ordered Ga0.625Al0.375As (space group P3m1, No. 156), neutral As-on-Al antisite defect (site 3 of 3), relative to the pure elements, supercell of 48 atoms / PBEsol (remark: doubtful: it includes the strain energy of another functional's geometry) / formation energy: 2.15 eV
GaAlNP (space group P3m1), neutral Ga vacancy (next to 1 N and 3 P), under -1% of biaxial strain in the (0001) plane (on the ordered crystal's own axes), 32-atom cell, from the pure elements / SevenNet-0+D3(BJ) (machine-learned potential) / formation energy: 0.03 eV
SnGe (space group P3m1), neutral Sn vacancy (site 1 of 3), 24-atom cell, Ge-rich / PBEsol / formation energy: 2.46 eV
Ag2MgSiS4 (space group I-4, No. 82), neutral missing Mg atom, relative to the pure elements, supercell of 32 atoms / PET-OMat-S (machine-learned potential) / formation energy: 4.19 eV
ZrLi2F6 (space group P-31m, No. 162), neutral Cu in an interstitial position, relative to the pure elements, supercell of 27 atoms / TPSS (remark: doubtful: it includes the strain energy of another functional's geometry) / formation energy: 5.22 eV
ordered W0.5Mo0.5Se2 (space group P-6m2, No. 187), neutral missing Mo atom, relative to the pure elements, supercell of 24 atoms / rev-vdW-DF2 / formation energy: 5.08 eV
Na3OCl (space group Pm-3m), neutral Li interstitial, 40-atom cell, from the pure elements / MACE-MPA-0 (machine-learned potential) / formation energy: 1.52 eV
wurtzite AlP (space group P63mc), neutral Al vacancy, 36-atom cell, Al-rich / LDA (remark: doubtful: it includes the strain energy of another functional's geometry) / formation energy: 5.28 eV
Na3AlP2 (space group C2/c), neutral Na vacancy (6-fold site), 24-atom cell, from the pure elements / optB86b-vdW (remark: doubtful: it includes the strain energy of another functional's geometry) / formation energy: 1.77 eV
Hf2TiZrC2N2 (space group P4/mmm, No. 123), neutral missing C atom, relative to the pure elements, supercell of 32 atoms / PET-MAD-S 1.6 (machine-learned potential) / formation energy: 1.81 eV
SnCSi14 (space group P-42m, No. 111), neutral missing Si atom (site 5 of 5), relative to the pure elements, supercell of 32 atoms / MACE-MPA-0 (machine-learned potential) / formation energy: 1.35 eV
In2AgNa3 (space group Fd-3m, No. 227), neutral missing Ag atom, relative to the pure elements, supercell of 24 atoms / PET-OMat-S (machine-learned potential) / formation energy: 0.56 eV
Al3InN3As (space group P3m1, No. 156), neutral As-on-Al antisite defect (next to 1 N), 32-atom supercell, +3% in-plane biaxial strain, (0001)-oriented in the ordered crystal's frame, pure-element reservoirs / PET-OMAD-S (machine-learned potential) / formation energy: 0.52 eV
Ni4CoSi10 (space group Immm, No. 71), neutral Co-on-Ni antisite defect (site 2 of 2), relative to the pure elements, supercell of 30 atoms / PET-OMat-S (machine-learned potential) / formation energy: -0.50 eV
NaLiNb2O6 (space group R3), neutral Li-on-Nb antisite (site 1 of 2), 40-atom cell, from the pure elements / MACE-MPA-0 (machine-learned potential) / formation energy: 11.11 eV
TiSeS (space group P-3m1, No. 164), neutral missing Ti atom (next to 6 Se), relative to the pure elements, supercell of 24 atoms / optB88-vdW (remark: doubtful: it includes the strain energy of another functional's geometry) / formation energy: 5.31 eV
AlGa2P3 (space group P3m1, No. 156), neutral missing P atom (next to 3 Al and 1 Ga), relative to the pure elements, supercell of 24 atoms / PBE / formation energy: 3.85 eV
Mg4GeSiO8 (space group P3m1), neutral O interstitial, 28-atom cell, from the pure elements / PBE+D3 (remark: doubtful: it includes the strain energy of another functional's geometry) / formation energy: 1.65 eV
IrWO4 (space group Cmmm, No. 65), neutral missing O atom (next to 2 Ir and 1 W), relative to the pure elements, supercell of 24 atoms / TPSS (remark: doubtful: it includes the strain energy of another functional's geometry) / formation energy: 3.60 eV
MoTaSSe3 (space group P3m1, No. 156), neutral missing Mo atom, relative to the pure elements, supercell of 24 atoms / PBE (remark: doubtful: it includes the strain energy of another functional's geometry) / formation energy: 5.29 eV
CoSbS (space group P213, No. 198), neutral S-on-Co antisite defect, relative to the pure elements, supercell of 24 atoms / LAK (remark: doubtful: it includes the strain energy of another functional's geometry) / formation energy: 2.38 eV
stannite Cu2CdSnSe4 (space group I-42m), neutral Cd-on-Sn antisite, 32-atom cell, from the pure elements / PET-OMat-S (machine-learned potential) / formation energy: 0.31 eV
MoNbTi2N4 (space group P3m1, No. 156), neutral Ti-on-Mo antisite defect, relative to the pure elements, supercell of 32 atoms / PBE / formation energy: -2.58 eV
AlGaSc2N4 (space group P3m1, No. 156), neutral N self-interstitial, relative to the pure elements, supercell of 32 atoms / PET-OMat-S (machine-learned potential) / formation energy: 2.54 eV
Ga3PAsSb (space group P3m1, No. 156), neutral missing Ga atom (next to 3 As and 1 Sb), relative to the pure elements, supercell of 24 atoms / PBEsol+D3 (remark: doubtful: it includes the strain energy of another functional's geometry) / formation energy: 2.79 eV
Al4N3P (space group Pm, No. 6), neutral missing Al atom (site 1 of 4), 32-atom supercell, +1.5% in-plane biaxial strain, (001)-oriented in the ordered crystal's frame, pure-element reservoirs / PET-OMat-S (machine-learned potential) / formation energy: 2.81 eV
trigonal Se (space group P3221, No. 154), neutral Se self-interstitial, relative to the pure elements, supercell of 27 atoms / PET-OMat-S+D3(BJ) (machine-learned potential) / formation energy: 1.56 eV
HfZr4O10 (space group I4/m), neutral O vacancy (next to 4 Zr), 45-atom cell, from the pure elements / MACE-MPA-0 (machine-learned potential) / formation energy: 3.21 eV
BaK2Si4 (space group Ima2, No. 46), neutral missing K atom (10-fold site), relative to the pure elements, supercell of 28 atoms / PBE / formation energy: 1.10 eV
ordered TiSi0.5Ge0.5 (space group P2/m, No. 10), neutral missing Ti atom, relative to the pure elements, supercell of 24 atoms / SevenNet-l3i5 (machine-learned potential) / formation energy: 0.91 eV
cubic Laves phase Mo2Hf, neutral Mo-on-Hf antisite defect, 24-atom cell, Hf-rich growth conditions / PBEsol / formation energy: 1.90 eV
MoSSe (space group P-3m1, No. 164), neutral Mo self-interstitial, relative to the pure elements, supercell of 24 atoms / r²SCAN+D3(BJ) / formation energy: 1.78 eV